First-principles data

With r²SCAN+rVV10, we obtain for an m-HfO₂ (010) slab in vacuum (P21/c, 6 cation layers) (exchange of one O for 2 F on both faces, 2 per face per 26 Å² cell) (remark: not checked against measurements) a mean cation q_Bader (cation layer 1 from the surface, two-face average) of 2.73 e, a mean cation q_Bader (cation layer 2 from the surface, two-face average) of 2.65 e and a mean cation q_Bader (cation layer 3 from the surface, two-face average) of 2.65 e.

Calculations on a substrate-free ZrO₂ film with a thickness of 6 cation layers, cut parallel to the (001) plane of the polar Pca21 crystal (polar axis along c, 4 H₂O adsorbed on each surface and 1 H⁺ transferred from the positive to the negative surface per 27 Å² cell) with r²SCAN+rVV10 (remark: not checked against measurements) yield an average Bader charge per cation in cation layer 1 from the P+ surface of 2.68 e, an average Bader charge per cation in cation layer 2 from the P+ surface of 2.68 e, an average Bader charge per cation in cation layer 3 from the P+ surface of 2.68 e, an average Bader charge per cation in cation layer 4 from the P+ surface of 2.68 e, an average Bader charge per cation in cation layer 5 from the P+ surface of 2.68 e and an average Bader charge per cation in cation layer 6 from the P+ surface of 2.70 e.

Calculations on a free-standing (101) film of 3 cation layers cut from tetragonal (P42/nmc) Hf0.5Zr0.5O2 (indexed on a 3.6 × 3.6 × 5.2 Å cell, Hf and Zr in alternate planes, with 4 × (O replaced by 2 F) on each face per 45 Å² cell) with r²SCAN+rVV10 (remark: not checked against measurements; the film left that phase as it relaxed, and what it became depends on the search; the phase may yet survive in DFT) yield a mean cation q_Bader (cation layer 1 from the higher-E_vac face) of 2.74 e, a mean cation q_Bader (cation layer 2 from the higher-E_vac face) of 2.67 e and a mean cation q_Bader (cation layer 3 from the higher-E_vac face) of 2.75 e.